[PET-OMat-S (machine-learned potential)] Sc-Cu-Ag compound Sc₂CuAg₂ (I4/mmm, #139): maximum zone-centre vibrational frequency of the computational cell = 224.0 1/cm
[PET-OMat-S (machine-learned potential)] Ir-Ag compound Ir₅Ag (P4/mmm, #123): maximum zone-centre vibrational frequency of the computational cell = 194.8 1/cm
[PET-OMAD-S (machine-learned potential)] Be4Se3S (Amm2): maximum zone-centre vibrational frequency of the computational cell = 583.6 1/cm, alloy formation enthalpy from the P42/mnm parent compounds BeS and BeSe = 10.22 meV/atom
[rVV10] SbN₂S₂ (C2/m, #12) (remark: doubtful: the cell may not be fully relaxed): maximum zone-centre vibrational frequency of the computational cell = 2303 1/cm
[DFT-r2SCAN] CuAlSeS (Pm): maximum zone-centre vibrational frequency of the computational cell = 487.7 1/cm, alloy formation enthalpy from the P42/m parent compounds CuAlSe₂ and CuAlS₂ = 0.941 meV/atom
[DFT-r2SCAN] monoclinic strontium carbide: maximum zone-centre vibrational frequency of the computational cell = 1917 1/cm
[DFT-r2SCAN] NaAgAl₂S₂Te₂ (C2, #5): maximum zone-centre vibrational frequency of the computational cell = 430.7 1/cm
[DFT-r2SCAN] Rb₂K₂Ag₂AsP (Pm, #6): maximum zone-centre vibrational frequency of the computational cell = 287.4 1/cm, alloy formation enthalpy from the P21/m parent compounds RbKAgP and RbKAgAs = 0.583 meV/atom
[DFT-r2SCAN] ZnCdAs₂P₂ (P1, #1): maximum zone-centre vibrational frequency of the computational cell = 378.1 1/cm, alloy formation enthalpy from the I212121 parent compounds CdAsP and ZnAsP = -3.574 meV/atom
[DFT-r2SCAN] ScTeSe (Cm, #8): maximum zone-centre vibrational frequency of the computational cell = 276.3 1/cm, alloy formation enthalpy from the C2/m parent compounds ScSe₂ and ScTe₂ = 29.82 meV/atom
[HSE06+D3] As₂SeSBr₂ (Pm, #6): maximum zone-centre vibrational frequency of the computational cell = 352.5 1/cm, alloy formation enthalpy from the P21/m parent compounds AsSeBr and AsSBr = 3.008 meV/atom
[DFT (LDA)] CdCl2 (R-3m): maximum zone-centre vibrational frequency of the computational cell = 263.6 1/cm
[HSE06+D3(BJ)] CdO (cadmium oxide) (P3₂21, #154), on the lattice of HgO: maximum zone-centre vibrational frequency of the computational cell = 426.6 1/cm
[DFT-HSE06] RbPS₂ (Cc, #9): maximum zone-centre vibrational frequency of the computational cell = 582.3 1/cm
[DFT-r2SCAN] Cs₂Rb₂AuBr₃ (cesium rubidium gold bromide) (Cmmm, #65): maximum zone-centre vibrational frequency of the computational cell = 89.98 1/cm, alloy formation enthalpy from the Cmmm parent compounds Cs₄AuBr₃ and Rb₄AuBr₃ = 9.434 meV/atom
[DFT-PBEsol] Mg₄Se₃S (P6₃mc, #186): maximum zone-centre vibrational frequency of the computational cell = 327.2 1/cm, alloy formation enthalpy from the P63mc parent compounds MgSe and MgS = 2.899 meV/atom
[DFT-r2SCAN] InHF₂ (C2/m, #12): maximum zone-centre vibrational frequency of the computational cell = 1216 1/cm
[DFT-r2SCAN] MgPbCdSnTe₄ (P2/m, #10): maximum zone-centre vibrational frequency of the computational cell = 172.8 1/cm, alloy formation enthalpy from the P2/m parent compounds Pb₂CdSnTe₄ and Mg₂CdSnTe₄ = 8.550 meV/atom
[r²SCAN+rVV10] MoWTe4 (P-6m2), 1 + 1 superlattice: maximum zone-centre vibrational frequency of the computational cell = 291.6 1/cm
[PET-OMAD-S (machine-learned potential)] Ba5CaSi2O2 (Imm2): maximum zone-centre vibrational frequency of the computational cell = 332.7 1/cm
[r²SCAN+rVV10] SnGeO₂ (Pc, #7): maximum zone-centre vibrational frequency of the computational cell = 571.1 1/cm, alloy formation enthalpy from the Pca21 parent compounds GeO and SnO = -12.20 meV/atom
[DFT-HSE06] K2LiBi (Cmcm): maximum zone-centre vibrational frequency of the computational cell = 423.4 1/cm
[DFT-PBEsol] CsKZnO₂ (cesium potassium zinc oxide) (I4mm, #107): maximum zone-centre vibrational frequency of the computational cell = 760.8 1/cm
[rVV10] Ga4Se5S (Cm): maximum zone-centre vibrational frequency of the computational cell = 328.3 1/cm, alloy formation enthalpy from the Cmc21 parent compounds Ga₂S₃ and Ga₂Se₃ = 3.890 meV/atom
[DFT-r2SCAN] Mg2GeO4 (Fd-3m): maximum zone-centre vibrational frequency of the computational cell = 770.6 1/cm
[DFT-r2SCAN] Cs₂RbAuC₄N₄ (Cc, #9): maximum zone-centre vibrational frequency of the computational cell = 2139 1/cm, alloy formation enthalpy from the R3c parent compounds Cs₃AuC₄N₄ and Rb₃AuC₄N₄ = 1.313 meV/atom
[DFT-r2SCAN] La₂AlInO₆ (lanthanum aluminum indium oxide) (R-3, #148): maximum zone-centre vibrational frequency of the computational cell = 705.0 1/cm
[DFT-HSE06] RhAsSe (P2₁3, #198): maximum zone-centre vibrational frequency of the computational cell = 290.8 1/cm
[vdW-DF-C09] KCaI₃ (potassium calcium iodide) (Cmcm, #63): maximum zone-centre vibrational frequency of the computational cell = 204.5 1/cm
[DFT-PBEsol] GdSiO (C2/m, #12), +1% uniaxial strain along [11-20]: maximum zone-centre vibrational frequency of the computational cell = 485.3 1/cm, maximum local spin moment = 6.800 μB, elastic strain energy = 0.868 meV/atom, uniaxial normal stress (compression negative) = 1.602 GPa
[DFT-r2SCAN] Cs2KRbAu2P2 (Pm): maximum zone-centre vibrational frequency of the computational cell = 302.8 1/cm, alloy formation enthalpy from the P21/m parent compounds CsRbAuP and CsKAuP = 1.332 meV/atom
[DFT-r2SCAN] La₄Sn₃PbO₄ (lanthanum tin lead oxide) (I4mm, #107): maximum zone-centre vibrational frequency of the computational cell = 509.2 1/cm, alloy formation enthalpy from the P4/nmm parent compounds LaSnO and LaPbO = 2.173 meV/atom